{"compound": "homogeneous gas reaction of CuI with N2O yielding CuOI and N2 by transfer of an oxygen atom", "method": "ωB97M-V//ωB97X-D3(BJ)", "remark": "this method missed its lab check on transition metals' reaction enthalpies", "enthalpy of reaction at 298 K [kJ/mol]": -5.3, "Gibbs free energy of the products relative to the reactants at 100 °C and 1 bar [kJ/mol]": -10.6, "Gibbs free energy of the products relative to the reactants at 200 °C and 1 bar [kJ/mol]": -11.8, "Gibbs free energy of the products relative to the reactants at 300 °C and 1 bar [kJ/mol]": -13.2, "Gibbs free energy of the products relative to the reactants at 400 °C and 1 bar [kJ/mol]": -14.5}